With HSE, we obtain for monoclinic RbK2GeF8 (space group P2/m) a max. abs. magnetic moment per F atom (within atomic spheres) of 0.48 μ_B.